DFT results

rocksalt barium sulfide in Fm-3m
functional: r²SCAN
energy of formation: -2.43 eV per atom
lab value: formation enthalpy = -460 kJ/mol, or -2.384 eV/atom (298 K)

InSc4Y2N7 in R3m
functional: LAK
remark: doubtful: it includes the strain energy of another functional's geometry
energy of formation: -1.69 eV per atom

ordered Hf0.25Zr0.75Se2 in P-4m2
functional: GGA-PBEsol
remark: doubtful: it includes the strain energy of another functional's geometry
energy of formation: -1.12 eV per atom

Co3Mn in Pmmm
functional: MACE-MPA-0 (machine-learned potential)
energy of formation: 0.04 eV per atom

In2TeS in R-3m
functional: MACE-MPA-0 (machine-learned potential)
energy of formation: -0.33 eV per atom

HfZnO3 in Cm
functional: SevenNet-l3i5 (machine-learned potential)
energy of formation: -2.54 eV per atom

gamma'-molybdenum monocarbide in P63/mmc
functional: LDA
remark: doubtful: it includes the strain energy of another functional's geometry
energy of formation: -0.11 eV per atom
lab value: MoC (simple hexagonal, P-6m2): formation enthalpy = -8.4 kJ/mol, or -0.0435 eV/atom (298 K)

ordered Sn0.5Ge0.5Se in R3m
functional: rev-vdW-DF2
energy of formation: -0.37 eV per atom